compound	symmetry	case	method	remark	result
wurtzite zinc oxide	P6_3mc, No. 186	substitutional Bi impurity at the Zn site, net spin 0 μB at charge +3 and 1 μB at charge +2	r²SCAN	one charge would lose its carrier to a band; such energies were too low in their lab check	vertical luminescence energy for conduction-band electron capture, initial defect charge +3 1.15 eV; vertical photoionization energy for hole emission from charge state +3 0.11 eV
C	Fd-3m	Al on C's site next to Be on C's site, charge +1, spin 1, about C3v symmetry, nucleus: C with 3 C at 1.51 to 1.58 Å, 1 Be at 1.66 Å and 1 Al at 2.14 Å, 3.02 Å from the atom with the most spin, mean of 3 alike	PBEsol on HSE06 geometries	-	¹³C isotropic hyperfine parameter a_iso 3.30 MHz; ¹³C anisotropic hyperfine parameter b (A∥ = a + 2b) 2.47 MHz; spin density integrated over the atom's Voronoi cell 0.039 electrons
amorphous indium zinc oxide with an atomic In:Zn ratio of 1:1	-	O atom (bonded to 4 In; 3.08 Å from the defect) at an O vacancy (charge +2; the missing O was bonded to 4 In; nearest metals In at 2.3 Å, In at 2.5 Å, In at 2.7 Å, In at 2.8 Å and Zn at 3.1 Å)	HSE06 on r2SCAN geometries	such values missed their lab check; a learned potential made the glass; includes a lasting rearrangement of the glass	C_Q (e²qQ/h) of ¹⁷O 2.27 MHz
monoclinic zirconium dioxide	P2_1/c, No. 14	Hf interstitial defect, in the lowest form on its migration path	HSE06	a rival form or path lies close; not checked against measurements	defect relaxation volume in charge state +2 at EF = E_VBM 15.7 Å^3; relaxation volume ΔV_rel of the +2 charge state, Fermi energy at the conduction band edge 14.5 Å^3
amorphous-phase Ta3N5	-	reaction Ta-N + H2 → Ta-H + H-N of one molecule with one Ta-N bond, mean over 3 typical bonds	PBE0-D3(BJ) on r2SCAN+rVV10 geometries	barely checked against measurements; a learned potential made the glass; probably about 0.2 eV too low, to judge by coupled cluster on molecules; the search is unsure in glasses with a metal; many such bonds gave no path; at some sites the attacked bond doesn't fully break	E(TS) − E(free molecule) − E(empty glass) 1.74 eV
low quartz (silica)	-	H interstitial defect neighboring a substitutional Sn impurity at the Si site, net spin 0 μB at charge +1 and 1 μB at charge 0	HSE06 + one-dimensional multiphonon theory	depends on where the coupling is taken; such values missed their lab check badly, and real capture can be far faster	hole capture cross section by direct multiphonon emission at 300 K for the defect in charge state 0 1.1e-23 cm²; hole capture cross section by direct multiphonon emission at 150 K for the defect in charge state 0 2.9e-24 cm²; hole capture cross section by direct multiphonon emission at 450 K for the defect in charge state 0 5.2e-23 cm²; hole capture coefficient Cp at 300 K by direct multiphonon capture, initial charge state 0 6.3e-17 cm³/s; activation energy of the hole capture cross section near 300 K for charge state 0 0.08 eV
cuprite copper(I) oxide	-	substitutional Zn impurity at the Cu site neighboring a substitutional Zn impurity at the Cu site, in its lowest form at each charge	DD-r2SCAN	the pair may not be bound; not checked against measurements	lowest diagonal component of the elastic dipole tensor in its principal axes, for charge state +2 and a Fermi level at the valence band edge (positive if it swells the crystal) 2.1 eV; elastic dipole tensor, middle principal component, q = +2, EF at VBM, positive if the defect expands the lattice 2.4 eV; P_max(q = +2, EF = E_VBM), largest eigenvalue of the elastic dipole tensor (positive = expansion) 3.2 eV
Al(CH3)3 on the Al-terminated (110) surface of Al3Ta precovered with 15.1 F/nm²	-	1.4 nm² cell	rev-vdW-DF2	the surface itself rearranges; the layer rearranges into a lower form than its reference; the layer has a lower arrangement that the search missed; the search may have missed a lower arrangement of the layer; may include a further rebuilding of the surface	shortest C–Al bond length between adsorbate and surface 2.03 Å; longest Al-C bond length in the adsorbate 2.29 Å